Simulation summary

* ZnIn₂GeN₄ in I4̄2m: r²SCAN energy of formation -0.17 eV/atom
* Hf₄GaC₂ in Cmcm: r²SCAN energy of formation -0.83 eV/atom